Calculated properties

N,N'-dimethylacetamidine adsorbed on hydroxylated α-Al2O3(0001), with 15.3 bridging OH per nm², undissociated, 0.73 molecules/nm² by r2SCAN+rVV10 => deformation energy of the surface 0.15 eV, distortion energy of the adsorbate, E_dist,ads 0.17 eV, interaction energy (E_int) of the distorted fragments, adsorbate and surface -1.22 eV, nonlocal vdW term of the adsorption energy -0.34 eV
gas-phase formation of CuCl and AlCl2I from CuI and AlCl3 via ligand exchange by collision-limit rate theory on PW6B95-D3(BJ)//ωB97X-D3(BJ) (remark: not checked against measurements; no saddle was found, and the real rate may be far lower; the pair may be trapped as a complex) => log10 of an upper limit on the rate constant (cm³ molecule⁻¹ s⁻¹) at 100 °C in the high-pressure limit -16.9, log10 of an upper limit on the rate constant (cm³ molecule⁻¹ s⁻¹) at 200 °C in the high-pressure limit -15.2, log10 of an upper limit on the rate constant (cm³ molecule⁻¹ s⁻¹) at 300 °C in the high-pressure limit -14.1, log10 of an upper limit on the rate constant (cm³ molecule⁻¹ s⁻¹) at 400 °C in the high-pressure limit -13.3
InCa [Pm-3m, no. 221], DFT-r2SCAN optimised crystal structure by LAK (remark: the lattice has imaginary phonons at 295 K in one or more functionals) => ballistic-limit conductance per cross-sectional area, current crossing the (001) plane 0.490 ×10¹⁵ S/m², ballistic-limit conductance per cross-sectional area, current crossing the (110) plane 0.599 ×10¹⁵ S/m², ballistic-limit conductance per cross-sectional area, current crossing the (111) plane 0.658 ×10¹⁵ S/m²
AlN, hydrogen interstitial paired with the nitrogen vacancy (H_i–V_N), charge -2, atom: N with 4 Al at 1.83 to 1.95 Å, 2.3 Å from the defect by HSE06 ΔSCF on r2SCAN geometries (remark: such values missed their lab check) => ΔE_B(N 1s) relative to the perfect crystal -1.57 eV
gas-phase dissociation GeH(OMe)3⁻ → GeH(OMe)2⁻ + OCH3 by ωB97M-V//ωB97X-D3(BJ) (remark: not checked against measurements; the ion is at best metastable) => dissociation energy at 0 K 1.41 eV
gas-phase dissociative ionization e⁻ + GeCl4(PMe3) → GeCl4⁺ + PMe3 + 2 e⁻ by PBE0-D3(BJ)//ωB97X-D3(BJ) (remark: not checked against measurements) => thermochemical onset at 0 K 11.68 eV
amorphous oxide with a metal composition of In:Ga:Zn = 1:3:2, O atom (bonded to 2 In and 1 Ga; 3.59 Å from the defect) at an O vacancy holding one H (charge -1; as H on metal; the missing O was bonded to 1 In, 1 Ga and 1 Zn; nearest metals Zn at 1.8 Å, In at 2.3 Å, Ga at 2.8 Å, Zn at 3.2 Å and Ga at 3.5 Å) by r²SCAN (remark: such values missed their lab check; a learned potential made the glass; metals trap two of the electrons, and in HSE06 such forms are almost never as stable as charge +1; includes a lasting rearrangement of the glass) => C_Q(¹⁷O) 4.42 MHz, asymmetry parameter of the nuclear quadrupole interaction 0.42
lone yttrium atom on a free-standing one-layer 1H-MoSe2 membrane with one vacant Se column (two Se atoms missing), adatom at its binding site by r2SCAN+rVV10 (remark: this method missed its lab check) => distance from the sheet's mid-plane 2.28 angstrom
zircon-type ZrSiO4, oxygen vacancy (V_O), charge -1, spin 1/2, about Cs symmetry, nucleus: Zr with 7 O at 2.21 to 2.37 Å, with the most spin by PBEsol on HSE06 geometries (remark: hardly checked against measurements for such a metal; much of the isotropic part may be the PAW potential's error; the isotropic part is numerically unsure by about 3 MHz; the orbital term is left out, and may be large; the isotropic part lacks core polarization) => isotropic hyperfine parameter a for zirconium-91 65.1 MHz
reaction RuF(CO)4(g) + e⁻ → RuF(CO)3⁻(g) + CO(g) by r2SCAN-D4//ωB97X-D3(BJ) (remark: not checked against measurements) => thermochemical onset at 0 K -1.64 eV
Si–N bond cleavage in the silicon nitride cluster model SiF3-N(SiH3)2 by two HF molecules in aqueous solution, 1 M pre-complexed etchant, +3 explicit H2O, associative route by PBE0-D3(BJ)/SMD//B3LYP-D4 (remark: this method missed its lab check; ωB97M-V's Si-N barriers are far below those from measured etch rates) => Gibbs free energy barrier at 25 °C (largest rise from the reactants or any preceding minimum) 44.0 kJ mol⁻¹, log10(k_Eyring/s⁻¹) per bond at 25 °C with 1 mol/L pre-associated etchant 5.1
amorphous InGaZnO4 (cooled at 270 K/ps), O atom (bonded to 2 Ga and 1 Zn at 1.84 to 2.02 Å), defect-free, quenched sample 5 by LAK on r2SCAN geometries (remark: such values missed their lab check; a learned potential made the glass) => C_Q(¹⁷O) 2.83 MHz
zinc- and zirconium-codoped wurtzite AlN, with 16.7% and 16.7% of cation sites occupied, respectively, (0001) film, biaxial strain ε = -1%, one quasi-random cation arrangement in an Al32Zn8Zr8N48 cell by r2SCAN+rVV10 (remark: not checked against measurements) => unit-cell dimension a 3.188 angstrom, unit-cell parameter c 5.106 angstrom
wurtzite Al0.67Sc0.33N doped with 8.33% Y on the cation sites, (0001) film, biaxial strain ε = -1%, one quasi-random cation arrangement in an Al28Sc16Y4N48 cell by r2SCAN+rVV10 => Q_Bader(Al), mean 2.49 e, Q_Bader(Sc), mean 1.87 e, Q_Bader(Y), mean 1.96 e, Q_Bader(N), mean -2.24 e
gaseous Al(allyl), name: (allyl)aluminium by binary-encounter-Bethe (BEB) theory on Hartree-Fock orbitals with an ωB97M-V threshold (remark: not checked against measurements) => total electron-impact ionization cross section at 70 eV 11.1 Å², total electron-impact ionization cross section at 100 eV 10.4 Å², total electron-impact ionization cross section at 200 eV 7.83 Å², total electron-impact ionization cross section at 500 eV 4.43 Å², total electron-impact ionization cross section at 1000 eV 2.64 Å²
polar orthorhombic (Pca21) Hf0.5Zr0.5O2 with S on 3.12% of the anion sites, stress-free, single Hf16Zr16O62S2 special quasirandom structure, lowest-barrier path found without constraints for polarization reversal in 32 formula units by LDA (remark: not checked against measurements) => polarization switching barrier 36.8 meV per formula unit
sigma-9 (221)[1-10] symmetric tilt grain boundary in bcc Mo containing Sn, one solute per 0.89 nm² of boundary area by RPBE (remark: only its sign in r2SCAN was checked against measurements) => ΔW_sep per solute atom (Rice-Wang), as-cleaved solute site, negative for embrittlement -1.15 eV
bare TiN(100), reaction HfCl4 → HfCl3* + Cl* at a full inhibitor layer of butanethiol (bound by BuSH → C4H9S* + ½ H2; 5.6 per nm²), 1.78 nm² cell by optB88-vdW//r2SCAN+rVV10 (remark: not checked against measurements; from a constrained structure, not a true saddle; the inhibitors move aside, over an unknown barrier; the reference layer relaxed to a lower form; the top may be a constrained point on the way into the layer) => saddle-point energy relative to the isolated reactants 2.20 eV, energy barrier with respect to the adsorbed state 2.64 eV, E_TS(inhibited) − E_TS(uninhibited), each at its best site 4.04 eV
wurtzite GaN with substitutional Zn (2.08% of cations) and substitutional O (2.08% of anions), zero stress, one Ga47ZnN47O SQS supercell, coherent switching path through the planar layered-hexagonal structure by GGA-PBEsol => ½ΔP on switching, c-axis component 132.6 μC/cm2
gaseous PbCl3, name: lead trichloride by binary-encounter-Bethe (BEB) theory on Hartree-Fock orbitals with an ωB97M-V threshold (remark: not checked against measurements; too low, as an outer core shell is left out) => total electron-impact ionization cross section at 12 eV 0.159 Å², total electron-impact ionization cross section at 15 eV 1.60 Å², total electron-impact ionization cross section at 20 eV 4.91 Å², total electron-impact ionization cross section at 30 eV 9.09 Å², total electron-impact ionization cross section at 50 eV 12.2 Å², total electron-impact ionization cross section at 70 eV 12.7 Å²
amorphous In-Ga-Zn oxide (In:Ga:Zn = 3:1:2), O atom (bonded to 4 In; 3.83 Å from the defect) at interstitial H (charge -1; as H on metal; nearest metals In at 1.7 Å, Ga at 2.9 Å, In at 3.0 Å, In at 3.4 Å and In at 3.4 Å) by HSE06 on r2SCAN geometries (remark: such values missed their lab check; a learned potential made the glass; usually not the lowest form at this charge) => C_Q(¹⁷O) 2.71 MHz
wurtzite Al0.67Sc0.33N doped with 2.08% Y on the cation sites, stress-free, Al31Sc16YN48 SQS supercell, one configuration, monodomain by r²SCAN (remark: not checked against measurements) => stiffness coefficient C11 304 GPa, stiffness coefficient C12 145 GPa, stiffness coefficient C13 131 GPa, stiffness coefficient C33 207 GPa, stiffness coefficient C44 101 GPa
amorphous Ta2O5 surface bearing 4.7 OH groups per nm², inhibitor layer of acetylacetone (enol) (bound by Hacac + OH* → C5H7O2* + H2O), 0.8 molecules per nm² in a 1.27 nm² surface cell by r2SCAN+rVV10 (remark: one patch of a glass that a learned potential made; the slab has a lower form) => vdW surface coverage fraction 0.28, diameter of the largest pinhole in the layer 8.2 angstrom, mean molecular height above the surface, measured to the topmost atom 2.4 angstrom
the reaction [CH3][N]1[Si]2[N]([CH3])[C]12[CH3]* → cyclo[C(CH3)(NCH3)N(CH3)Si]* on Ru(10-11) by harmonic transition-state theory on optB88-vdW//rev-vdW-DF2 (remark: the same calculation in rev-vdW-DF2 missed its lab check on barriers; a pose with a barely broken bond is lower; further bonds break past the saddle) => log10 of the reverse rate constant in s⁻¹ at 300 °C 9.8
TiSi2 [Fddd, no. 70], one N atom captured by the Si monovacancy, N coordination: 1 Si + 3 Ti by r2SCAN+rVV10 on rescaled r2SCAN geometries (remark: not checked against measurements) => interstitial N–vacancy binding energy without zero-point correction (positive = attractive) 1.18 eV, trapping energy of interstitial nitrogen at the vacancy (positive if trapping is favourable, including r2SCAN zero-point energy) 1.21 eV
RuO(OH) adsorbed on the (100) facet of RuAl with Al as the terminating layer by rev-vdW-DF2 => shortest Ru–Al bond length between adsorbate and surface 2.58 angstrom, shortest bond from adsorbate Ru to surface Ru 2.94 angstrom, shortest O–Al bond length between adsorbate and surface 1.78 angstrom, maximum Ru-O bond length within the adsorbate 2.13 angstrom, adsorbate O–H bond length 0.97 angstrom
ordered Sc0.125Al0.875N [Cm, no. 8], ruthenium substitutional on aluminum (Ru_Al), ordered alloy, Wyckoff position 2a, neighbors: 4 N, mean distance 1.91 Å, optimal growth conditions for incorporation on this site, element-referenced chemical potentials Ru: 0 eV, Al: -2.23 eV by r2SCAN with HSE06 band edges (remark: the host itself is unstable; the chemical potentials are unsure; the defect may not keep this charge in a larger cell; an unsure finite-size correction; not checked against measurements) => formation energy E_f of the defect with charge +4 for a Fermi level at the top of the valence band -0.07 eV
Σ37 (610)[001] symmetric tilt grain boundary in fcc Cu by GGA-PBEsol (remark: the same calculation in r2SCAN missed its lab check) => GBE (grain boundary energy) 0.930 J/m²
a-Si3N4 with 4.3 NH2/nm² and 4.3 NH/nm², reaction N-H* + HfCp2Me2 → N-Hf(C5H5)2Me* + CH4 (HfCp2Me2 = bis(cyclopentadienyl)dimethylhafnium) at a full inhibitor layer of acetylacetone (enol) (bound by Hacac + NH2* → C5H7O2* + NH3; 3.4 per nm²), 1.16 nm² surface unit cell, gas-phase pressure of 10 Pa by transition-state theory on optB88-vdW//r2SCAN+rVV10 (remark: not checked against measurements; from a constrained structure, not a true saddle; its edge-sharing tetrahedra may be unusually reactive; one patch of a glass that a learned potential made; the slab has a lower form; with estimated vibrations) => log10 of the rate constant from the adsorbed state in s⁻¹ at 250 °C -66.9
the gas-phase ligand exchange Ru(EtCp)2 + Al(CH3)3 → Ru(EtCp)(CH3) + Al(EtCp)(CH3)2 by PBE0-D3(BJ)//ωB97X-D3(BJ) (remark: not checked against measurements) => TS enthalpy at 298 K relative to separated reactants (singlet pathway, step 1 of 2) 133.2 kJ mol⁻¹
the aqueous oxidation of the Ge-H bond of GeH3-H by H2O2, 3 further explicit waters, etchant at 1 mol/L, one-step oxidation by r2SCAN-D4/SMD//B3LYP-D4 (remark: this method missed its lab check) => ΔG of the reactant complex vs. separated reactants (25 °C) 26.8 kJ mol⁻¹, ΔG(separated reactants → TS) at 25 °C with Ge–O/H–O forming, Ge–H/O–O breaking and 4 H transferring 92.2 kJ mol⁻¹, Gibbs energy ΔG of the post-reactive complex relative to the reactants at infinite separation (25 °C) -341.0 kJ mol⁻¹
trisilylamine adsorbed on fluorinated wurtzite ZnO(10-10), with 11.9 F per nm², coverage 0.75 per nm², intact by HSE06-D3//r2SCAN+rVV10 (remark: not checked against measurements; the surface is metastable, as it has a lower form; a bond of the surface opens) => adsorption energy (negative if bound) -1.02 eV